DFT results

* Al3InGa2N6 (P1, No. 1): r²SCAN mean electronic relative permittivity 5.093, long-wavelength refractive index (mean over directions) 2.257
* CdHgZn2S4 (P3m1), neutral S vacancy (next to 3 Hg and 1 Zn), under +2.4% of biaxial strain in the (0001) plane, 32-atom cell, from the pure elements: MACE-MPA-0 (machine-learned potential) formation energy 1.45 eV
* RuCoAl4(11-20) (R-3m, No. 166), 8.1 Å film: PBE mean distance to the nearest neighbour 2.433 Å, distance between the film's outermost nuclei 6.469 Å, shortest distance between two atoms 2.382 Å
* CrTiHfN3 (I4mm, No. 107): MACE-MPA-0 (machine-learned potential) bulk modulus 224 GPa
* GeSi4 (Cm), neutral Cu interstitial, 30-atom cell, Si-rich: WC (remark: doubtful: it includes the strain energy of another functional's geometry) formation energy 1.52 eV
* PdPb2Sn2(100) (P2/c, No. 13), 6.0 Å film: PBEsol (remark: doubtful: it includes the strain energy of another functional's geometry) surface energy 0.29 J/m2
* PdNi (R-3m), (10-10) surface, 6.1 Å film: LDA net magnetic moment 0.55 μB/atom
* IrRhAl2 (P4/mmm): PBEsol volume 13.2 Å³/atom